DFT results

Q: What does r2SCAN with HSE06's shift give for Ge₄₈Te₁₄S₃₈ glass (remark: a learned potential made the glass; this method failed a lab check: Tauc gap, between like materials)?
A: The computed optical band gap (Tauc) is 0.800 eV.